First-principles data

At the r2SCAN+rVV10 level, SiH2(NMe2)2 adsorbed on bare TiN(100) (undissociated, 0.86 molecules/nm²) shows a closest bonding distance of adsorbate N to surface Ti of 2.45 Å, a closest bonding distance of adsorbate H to surface Ti of 2.03 Å, a closest bonding distance of adsorbate Si to surface N of 1.75 Å, a largest Δd(Si-H) on adsorption of 0.106 Å, a largest Δd(Si-N) on adsorption of 0.103 Å and a largest Δd(C-N) on adsorption of 0.021 Å.